Ni4TlPb4Bi8 (100) surface (#4), ISPIN = 1 by r²SCAN → γ_surf 0.14 J/m^2
La5Si4 (#191), compare: mixture by PBEsol against the same mixture relaxed again → ΔE vs. competing-phase mixture (PBEsol) -24 meV atom⁻¹